[r2SCAN+rVV10] In₇GaP₈ in F4̄3m, #216: distance to the convex hull = 14 meV/atom, cohesive energy = 3.48 eV/atom, density ρ = 4.70 g/cm3